formula	space group	system	method	remark	result
α-Al2O3	R-3c, rhombohedral	interstitial Ir atom, q = 0, S = 1/2, approximately C1 symmetry	r2SCAN on HSE06 geometries	this charge is never the stable one	net spin on all the Al atoms -0.01 electrons; net spin on all the Ir atoms 0.74 electrons; net spin on all the O atoms 0.27 electrons
rock salt MgO	-	Hf incorporated on the Mg sublattice, q = +1, 1 unpaired spin	DFT-r2SCAN	-	displacement of Hf from the lattice site 0.00 Å
ferroelectric LiTaO3	R3c, rhombohedral	Sb incorporated on the Ta sublattice	DD-RSH-CAM	this charge state isn't settled	distance from the Sb atom to its nearest neighbour, O (charge +2) 1.92 Å; displacement of the Sb atom from the lattice site (charge +2) 0.17 Å
amorphous oxide of Ga and Zn in the atomic ratio 1:2	-	O atom (bonded to 1 Ga and 3 Zn; 3.18 Å from the defect) at an O vacancy (charge 0; the missing O was bonded to 1 Ga and 3 Zn; nearest metals Zn at 1.6 Å, Zn at 1.7 Å, Ga at 1.8 Å, Zn at 2.3 Å and Zn at 3.5 Å)	DFT-r2SCAN	such values missed their lab check; a learned potential made the glass	quadrupole coupling C_Q of ¹⁷O -3.32 MHz; field-gradient asymmetry η 0.46
hexagonal AlN	P63mc, hexagonal	substitutional O on the N site at a pure-screw threading dislocation (b = c), screw dislocation, b = [0001], line parallel to b, lowest-energy core configuration found, 1 defect per 10.0 Å of dislocation length	DFT-r2SCAN	-	distance from O to its nearest atom (in the bulk, charge +1) 1.95 Å; Löwdin charge of O (in the bulk, charge +1) -0.77 e
gas-phase proton-transfer reaction W(OH)2F4 + H2O → W(OH)3F3 + HF	-	-	PW6B95-D3(BJ)//ωB97X-D3(BJ)	the same calculation in ωB97M-V missed its lab check on activation energies	activation enthalpy at 298 K (from separated reactants, singlet path) 52.7 kJ/mol
Si0.5Ge0.5(100) decorated with OH on each dimer's Si atom and H on its Ge atom, zigzag along the row	-	band of the antisymmetric Si-C stretch of CH3 bonded to Si (mixed with the rock of CH3 bonded to Si; 2 modes per cell) at the reacting site after the step O-H* + SiMe3(NMe2) → O-SiMe3* + HNMe2, computational cell 1.2 nm² in area	DFT-PBEsol	not checked against measurements; one random arrangement of the alloy; the product may have lower forms; rough, from few k-points	infrared intensity (per cell, summed over both in-plane directions) 7.8 km/mol
amorphous InGaZnO_x (In/Ga/Zn molar ratio 1/4/1)	-	Zn atom (bonded to 4 O; 2.98 Å from the defect) at interstitial H (charge -1; as a hydroxyl; nearest metals Ga at 2.4 Å, Zn at 2.5 Å, Ga at 2.8 Å, In at 2.8 Å and Zn at 3.0 Å)	DFT-r2SCAN	not checked against measurements; a learned potential made the glass; metals trap two of the electrons, and in HSE06 such forms are almost never as stable as charge +1; without the cell's charged background, about 0.2 eV higher per unit of positive charge; with the core hole its sign may differ	initial-state Zn 1s binding-energy shift (relative to its element's mean in the defect-free film) -0.05 eV; initial-state Zn 1s binding-energy shift (relative to the same atom without the defect) 0.11 eV